{"compound": "the gas-phase protolysis SnCl2 + CH3C(O)OH → Sn(CH3C(O)O)Cl + HCl", "method": "ωB97X-D3(BJ)", "r(Sn–O) for the bond formed in the first product [Å]": 2.23, "Sn-O Mayer BO (bond formed, product 1)": 0.95, "Hirshfeld charge of Sn in the first product [e]": 0.48, "length of the new hydrogen–chlorine bond in the second reaction product [Å]": 1.28, "second-product Mayer bond order for the newly created H–Cl bond": 0.99}
{"compound": "gaseous Sn(dmae)2⁺", "system": "doublet, cation of: bis(2-dimethylaminoethoxo)tin", "method": "ωB97X-D3(BJ)", "center–ligand internuclear distance R(Sn–O) [Å]": 1.975, "center–ligand internuclear distance R(Sn–N) [Å]": 2.291, "angle between two Sn–N bonds [°]": 166, "smallest angle subtended at tin by its nitrogen and oxygen neighbours [°]": 82, "largest N–Sn–O bond angle [°]": 90, "angle between two Sn–O bonds [°]": 108}
{"compound": "first TS on the Sn–O cleavage pathway for attack of HF together with H3O⁺ on the SnO2 model cluster Sn(OH)F2-OSn(OH)3 in water", "system": "3 further explicit waters, etchant at 1 mol/L, its parts already together, a path on which the metal first binds the new group; at this point: Sn-F forms and H transfer", "method": "B3LYP-D4/C-PCM", "remark": "the vibrations don't confirm a saddle", "internuclear distance of the scissile Sn–O bond to the leaving group [Å]": 2.120, "Sn···F distance for the bond being formed [Å]": 3.362, "∠(incoming group···central atom–leaving group) [°]": 91}
{"compound": "second intermediate in the aqueous cleavage of the Sn-O bond of SnF3-OSi(OH)3 (a cluster model of a silicate of Sn) by H2O2 (keeping its O-O bond)", "system": "3 further explicit waters, etchant at 1 mol/L, a path on which the metal first binds the new group; at this point: with the bond whole and a new group other than water on the metal", "method": "B3LYP-D4/C-PCM", "internuclear distance of the scissile Sn–O bond to the leaving group [Å]": 2.175}